Q: What does r2SCAN + transition-state theory with a kT/h prefactor give for a Ge DB (Ge_2Si back-bonded) near SiO2/relaxed Si0.25Ge0.75(001) (0.5 Å into the Si0.25Ge0.75 from interface 2, total charge 0, reaction: Ge-H → H in one of that atom's back bonds) (remark: one path at one site in one model; the same calculation in HSE06 missed its lab check)?
A: The log10 of the zero-point-corrected forward rate per second (at 125 °C) is -3.8 and the log10 of the zero-point-corrected forward rate per second (at 400 °C) is 3.2.

Q: What does HISS + transition-state theory with a kT/h prefactor give for a Ge•(Si₂Ge) dangling bond near the relaxed Si0.5Ge0.5(001)/SiO2 boundary (0.5 Å into the Si0.5Ge0.5 from interface 2, total charge 0, reaction: Ge-H → bare Ge + H on a nearby anion) (remark: one path at one site in one model; the same calculation in HSE06 missed its lab check)?
A: The log10 of the zero-point-corrected forward rate per second (at 125 °C) is -13.4 and the log10 of the zero-point-corrected forward rate per second (at 400 °C) is -2.4.

Q: What does r2SCAN + transition-state theory with a kT/h prefactor give for a near-interface Si dangling bond with three Si back-bonds at HfO2/Si(001) (0.6 Å into the Si from interface 1, the upper (001) face of Si against HfO2, total charge -1, reaction: Si-H + H in a bond of the channel → bare Si + H2) (remark: one path at one site in one model; the same calculation in HSE06 missed its lab check)?
A: The log10 of the zero-point-corrected forward rate per second (at 125 °C) is 4.4 and the log10 of the zero-point-corrected forward rate per second (at 400 °C) is 8.1.

Q: What does RPBE + transition-state theory with a kT/h prefactor give for an N dangling bond (backed by three Si) near the interface of Si3N4 on Si(111) (5.2 Å into the amorphous Si3N4 from interface 1, total charge 0, reaction: N-H → bare N + H on a nearby anion) (remark: one path at one site in one model; not checked against measurements)?
A: The log10 of the zero-point-corrected forward rate per second (at 125 °C) is 5.2, the log10 of the zero-point-corrected forward rate per second (at 400 °C) is 8.6, the log10 of the zero-point-corrected reverse rate per second (at 125 °C) is 9.4 and the log10 of the zero-point-corrected reverse rate per second (at 400 °C) is 11.1.

Task: estimate the r2SCAN+rVV10 + transition-state theory with a kT/h prefactor result for a Si dangling-bond defect with one Si-O and two Si-Si back bonds near the interface between the HfO2/SiO2 gate dielectric and Si(001) (model 2) (0.5 Å into the Si from interface 1, the upper (001) face of Si against SiO2, total charge 0, reaction: Si• + HF → Si-F + H) (remark: one path at one site in one model; the released atom ends up bonded, not free; the reactants have a lower arrangement; not checked against measurements).
Answer: log10 of the zero-point-corrected forward rate per second (at 125 °C) 3.1 and log10 of the zero-point-corrected forward rate per second (at 400 °C) 7.4

Task: estimate the HSE06 + transition-state theory with a kT/h prefactor result for an interface-adjacent O vacancy for o-HfO2(100) on a-SiO2 (5.0 Å into the amorphous SiO2 from interface 1, total charge 0, reaction: Si-Si + H2 → Si-H + H-Si) (remark: one path at one site in one model; may include a change elsewhere in the stack; not checked against measurements).
Answer: log10 of the zero-point-corrected forward rate per second (at 125 °C) -14.6, log10 of the zero-point-corrected forward rate per second (at 400 °C) -3.2, log10 of the zero-point-corrected reverse rate per second (at 125 °C) -21.4 and log10 of the zero-point-corrected reverse rate per second (at 400 °C) -7.1

Task: estimate the HSE06 + transition-state theory with a kT/h prefactor result for a regular Si-N bond near the interface of nitrided SiO2 on the polar faces of 4H-SiC (1.2 Å into the 4H-SiC from interface 2, the C face, (000-1), of 4H-SiC against nitrided SiO2, total charge 0, reaction: among the atoms of Si-N + H2O, a step that breaks O-H and forms N-H and Si-O) (remark: one path at one site in one model; a more direct path may be much lower; not checked against measurements).
Answer: log10 of the zero-point-corrected forward rate per second (at 125 °C) 8.9, log10 of the zero-point-corrected forward rate per second (at 400 °C) 10.8, log10 of the zero-point-corrected reverse rate per second (at 125 °C) 10.1 and log10 of the zero-point-corrected reverse rate per second (at 400 °C) 11.5

Q: What does r2SCAN+rVV10 + transition-state theory with a kT/h prefactor give for a Si dangling bond (backed by three N) near the interface of Si3N4 on the polar faces of Al0.25Ga0.75N (1.0 Å into the amorphous Si3N4 from interface 2, the N face, (000-1), of Al0.25Ga0.75N against Si3N4, total charge 0, reaction: Si-H + H2O → Si-OH + H2) (remark: one path at one site in one model; not checked against measurements)?
A: The log10 of the zero-point-corrected forward rate per second (at 125 °C) is -6.7, the log10 of the zero-point-corrected forward rate per second (at 400 °C) is 1.5, the log10 of the zero-point-corrected reverse rate per second (at 125 °C) is -4.8 and the log10 of the zero-point-corrected reverse rate per second (at 400 °C) is 2.7.

Q: What does HSE06 + transition-state theory with a kT/h prefactor give for a-ZrO2/a-Al2O3 interface with a nearby oxygen vacancy (5.2 Å into the amorphous Al2O3 from interface 1, total charge 0, reaction: the O vacancy + H2 → 2 H on its cations) (remark: one path at one site in one model; not checked against measurements)?
A: The log10 of the zero-point-corrected forward rate per second (at 125 °C) is 6.8, the log10 of the zero-point-corrected forward rate per second (at 400 °C) is 9.5, the log10 of the zero-point-corrected reverse rate per second (at 125 °C) is -12.8 and the log10 of the zero-point-corrected reverse rate per second (at 400 °C) is -2.1.

Q: What does HSE06 + transition-state theory with a kT/h prefactor give for a Si dangling bond (backed by three Si, a centre of the Pb family) near the interface of SiO2 on pseudomorphic Si0.75Ge0.25(110) with the in-plane lattice constant of Si (0.9 Å into the Si0.75Ge0.25 from interface 1, total charge 0, reaction: Si-H + H′2 → Si-H′ + HH′) (remark: one path at one site in one model; this method missed its lab check)?
A: The log10 of the zero-point-corrected forward rate per second (at 125 °C) is -20.3, the log10 of the zero-point-corrected forward rate per second (at 400 °C) is -6.5, the log10 of the zero-point-corrected reverse rate per second (at 125 °C) is -20.0 and the log10 of the zero-point-corrected reverse rate per second (at 400 °C) is -6.3.

Q: What does RPBE + transition-state theory with a kT/h prefactor give for a threefold-coordinated Ga atom with one dangling bond and three N neighbours, near the interface between SiO2 and the polar faces of GaN (0.7 Å into the GaN from interface 1, the Ga face, (0001), of GaN against SiO2, total charge 0, reaction: among the atoms of Ga-H + H2O, a step that breaks Ga-H and O-H and forms Ga-O, Ga-H and H-H) (remark: one path at one site in one model; a more direct path may be much lower; not checked against measurements)?
A: The log10 of the zero-point-corrected forward rate per second (at 125 °C) is 1.8 and the log10 of the zero-point-corrected forward rate per second (at 400 °C) is 6.6.

Task: estimate the HISS + transition-state theory with a kT/h prefactor result for an interface-adjacent O vacancy for o-Hf0.5Zr0.5O2(100) on a-SiO2 (1.8 Å into the amorphous SiO2 from interface 1, total charge 0, reaction: Si-Si + HF → Si-F + H-Si) (remark: one path at one site in one model; an end point may not be fully relaxed; may include a change elsewhere in the stack; not checked against measurements).
Answer: log10 of the zero-point-corrected forward rate per second (at 125 °C) -8.4 and log10 of the zero-point-corrected forward rate per second (at 400 °C) 0.5

Q: What does r2SCAN+rVV10 + transition-state theory with a kT/h prefactor give for a N3≡Ga• dangling bond near the HfO2/GaN(0001) interface (0.7 Å into the GaN from interface 1, the Ga face, (0001), of GaN against HfO2, total charge 0, reaction: Ga-H + H2O → Ga-OH + H2) (remark: one path at one site in one model; not checked against measurements)?
A: The log10 of the zero-point-corrected forward rate per second (at 125 °C) is -1.7, the log10 of the zero-point-corrected forward rate per second (at 400 °C) is 4.5, the log10 of the zero-point-corrected reverse rate per second (at 125 °C) is -2.8 and the log10 of the zero-point-corrected reverse rate per second (at 400 °C) is 3.9.

Q: What does r2SCAN + transition-state theory with a kT/h prefactor give for an O vacancy near the Si(001)/SiO2 boundary (model no. 3) (5.7 Å into the amorphous SiO2 from interface 1, total charge 0, reaction: Si-Si + H2O → Si-OH + H-Si) (remark: one path at one site in one model; not checked against measurements)?
A: The log10 of the zero-point-corrected forward rate per second (at 125 °C) is -3.1, the log10 of the zero-point-corrected forward rate per second (at 400 °C) is 3.7, the log10 of the zero-point-corrected reverse rate per second (at 125 °C) is -26.9 and the log10 of the zero-point-corrected reverse rate per second (at 400 °C) is -10.4.

Q: What does LC-ωPBE + transition-state theory with a kT/h prefactor give for •C(C)_3 defect near the interface of SiO2 on diamond(111) (0.7 Å into the diamond from interface 1, total charge 0, reaction: C• + H2 → C-H + H) (remark: one path at one site in one model; not checked against measurements)?
A: The log10 of the zero-point-corrected forward rate per second (at 125 °C) is 5.7, the log10 of the zero-point-corrected forward rate per second (at 400 °C) is 8.9, the log10 of the zero-point-corrected reverse rate per second (at 125 °C) is 4.6 and the log10 of the zero-point-corrected reverse rate per second (at 400 °C) is 8.2.

Q: What does HSE06 + transition-state theory with a kT/h prefactor give for an As dangling bond backed by two Ga and one As, near the Al2O3/As-terminated GaAs(001) interface (1.6 Å into the GaAs from interface 2, the lower As-terminated (001) face of GaAs against Al2O3, total charge 0, reaction: As-H → H in one of that atom's back bonds) (remark: one path at one site in one model; the bonds that change differ from those named; the reactants have a lower arrangement; not checked against measurements)?
A: The log10 of the zero-point-corrected forward rate per second (at 125 °C) is 6.3 and the log10 of the zero-point-corrected forward rate per second (at 400 °C) is 9.2.

Task: estimate the RPBE + transition-state theory with a kT/h prefactor result for an O vacancy near the interface of amorphous Al2O3 on SnO(001) (2.7 Å into the amorphous Al2O3 from interface 1, total charge 0, reaction: the O vacancy + H2 → 2 H on its cations) (remark: one path at one site in one model; not checked against measurements).
Answer: log10 of the zero-point-corrected forward rate per second (at 125 °C) 5.5 and log10 of the zero-point-corrected forward rate per second (at 400 °C) 8.8

Task: estimate the HISS + transition-state theory with a kT/h prefactor result for a near-interface Ge dangling bond with three Ge back-bonds at SiO2/Ge(001) (1.1 Å into the Ge from interface 2, total charge 0, reaction: Ge-H → bare Ge + H in a nearby bond) (remark: one path at one site in one model; not checked against measurements).
Answer: log10 of the zero-point-corrected forward rate per second (at 125 °C) -15.3 and log10 of the zero-point-corrected forward rate per second (at 400 °C) -3.6

Task: estimate the RPBE + transition-state theory with a kT/h prefactor result for a normal Al-O bond in the near-interface region of Al2O3 on Ge(001) (0.9 Å into the amorphous Al2O3 from interface 1, the upper (001) face of Ge against Al2O3, total charge 0, reaction: Al-O + HF → Al-F + H-O) (remark: one path at one site in one model; a route with other bond changes is lower; not checked against measurements).
Answer: log10 of the zero-point-corrected forward rate per second (at 125 °C) 0.6 and log10 of the zero-point-corrected forward rate per second (at 400 °C) 5.9

Task: estimate the RPBE + transition-state theory with a kT/h prefactor result for a near-interface Ge dangling bond with three Ge back-bonds at GeO2/Ge(001) (1.5 Å into the Ge from interface 2, total charge 0, reaction: Ge-H + H2O → Ge-OH + H2) (remark: one path at one site in one model; not checked against measurements).
Answer: log10 of the zero-point-corrected forward rate per second (at 125 °C) -6.1 and log10 of the zero-point-corrected forward rate per second (at 400 °C) 1.9

Task: estimate the HSE06+D3(BJ) + transition-state theory with a kT/h prefactor result for a regular Al-O bond near the interface of amorphous Al2O3 on monolayer MoS2 (2.1 Å into the amorphous Al2O3 from interface 1, total charge 0, reaction: Al-O + H2 → Al-H + H-O) (remark: one path at one site in one model; may include a change elsewhere in the stack; not checked against measurements).
Answer: log10 of the zero-point-corrected forward rate per second (at 125 °C) -8.1 and log10 of the zero-point-corrected forward rate per second (at 400 °C) 0.7

Task: estimate the HISS + transition-state theory with a kT/h prefactor result for regular O site near the interface between amorphous In3GaZn2O8 and amorphous Al2O3 on top of it (2.0 Å into the amorphous Al2O3 from interface 1, total charge +1, reaction: O-H → H on another O, sought towards the channel's middle) (remark: one path at one site in one model; not checked against measurements).
Answer: log10 of the zero-point-corrected forward rate per second (at 125 °C) -1.3, log10 of the zero-point-corrected forward rate per second (at 400 °C) 4.7, log10 of the zero-point-corrected reverse rate per second (at 125 °C) -6.2 and log10 of the zero-point-corrected reverse rate per second (at 400 °C) 1.9

Q: What does HSE06 + transition-state theory with a kT/h prefactor give for an intact N site in the near-interface region of Si4O5N2 on Si(001) (0.6 Å into the Si from interface 1, total charge +1, reaction: H in a bond of the channel → H on the interface's N) (remark: one path at one site in one model; not checked against measurements)?
A: The log10 of the zero-point-corrected forward rate per second (at 125 °C) is -3.8 and the log10 of the zero-point-corrected forward rate per second (at 400 °C) is 3.3.

Task: estimate the RPBE + transition-state theory with a kT/h prefactor result for a Ga dangling bond (backed by three As) near the interface of Al2O3 on In0.5Ga0.5As(110) (1.2 Å into the In0.5Ga0.5As from interface 1, the upper (110) face of In0.5Ga0.5As against Al2O3, total charge 0, reaction: Ga-H + H2O → Ga-OH + H2) (remark: one path at one site in one model; not checked against measurements).
Answer: log10 of the zero-point-corrected forward rate per second (at 125 °C) 4.2 and log10 of the zero-point-corrected forward rate per second (at 400 °C) 8.0

Task: estimate the HSE06 + transition-state theory with a kT/h prefactor result for a pristine Ga-O bond near the interface of non-crystalline SiO2 on β-Ga2O3(-201) (0.0 Å into the β-Ga2O3 from interface 1, total charge 0, reaction: Ga-O + HF → Ga-F + H-O) (remark: one path at one site in one model; a route with other bond changes is lower; may include a change elsewhere in the stack; not checked against measurements).
Answer: log10 of the zero-point-corrected forward rate per second (at 125 °C) -2.0, log10 of the zero-point-corrected forward rate per second (at 400 °C) 4.3, log10 of the zero-point-corrected reverse rate per second (at 125 °C) 0.3 and log10 of the zero-point-corrected reverse rate per second (at 400 °C) 5.7

Task: estimate the HISS + transition-state theory with a kT/h prefactor result for Si dangling-bond defect backed by Ge, O and Si, one each, near the interface of HfO2/SiO2 on Si0.5Ge0.5(001) strained to Si (0.4 Å into the Si0.5Ge0.5 from interface 4, the lower (001) face of Si0.5Ge0.5 against SiO2, total charge -1, reaction: Si-H + H in a bond of the channel → bare Si + H2) (remark: one path at one site in one model; the bonds that change differ from those named; the same calculation in HSE06 missed its lab check).
Answer: log10 of the zero-point-corrected forward rate per second (at 125 °C) -7.8, log10 of the zero-point-corrected forward rate per second (at 400 °C) 0.9, log10 of the zero-point-corrected reverse rate per second (at 125 °C) 4.3 and log10 of the zero-point-corrected reverse rate per second (at 400 °C) 8.0